Computed values

B₆N₅P (R3), neutral boron antisite on the phosphorus site (B_P), 48-atom supercell, elemental reference states by r²SCAN => defect formation energy 2.0 eV
In₂Ga₅As₇ (P1), neutral arsenic vacancy (V_As) (site 7 of 7), 28-atom supercell, elemental reference states by DFT-LDA (remark: doubtful: it includes the strain energy of another functional's geometry) => defect formation energy 3.4 eV
La₄BiSb (I4mm), neutral bismuth vacancy (V_Bi), 30-atom supercell, elemental reference states by PET-OMat-S (machine-learned potential) => defect formation energy 3.6 eV
Ca₂Mg₄AsN₃ (Cm), neutral arsenic vacancy (V_As), 50-atom supercell, elemental reference states by GGA-PBE => defect formation energy 2.2 eV